{"compound": "monoclinic ordered Zr0.5Ti0.5Te2", "space_group": "P2/m", "method": "r2SCAN+D3(BJ)", "lowest optical phonon frequency at Γ (imaginary shown as negative) [cm^-1]": 75.94}